DFT results

With PBEsol, we obtain for the band of the Si-Si stretch of Si bonded to C, two O and Si (mixed with the motion of the slab's own bonds; one mode per cell) at the reacting site after the step Si-H* + Si(nPr)(OMe)3 → Si-Si(nPr)(OMe)2* + MeOH on H-saturated Si(100)-2×1 (two H per dimer, one on each Si) (lateral cell size 1.2 nm²) (remark: the product may have lower forms) an ω_harm of 466 cm-1.
Calculations on N on O's site next to interstitial H in alpha-quartz SiO2 (P3221) (charge 0, C1 symmetry, local vibrational mode: the 3rd highest of 3, an asymmetric Si-N-Si stretch, in a phonon gap) with PBEsol at r²SCAN's lattice (remark: its lab check passed, but had no case like this) yield a harmonic vibrational wavenumber of 986 cm-1.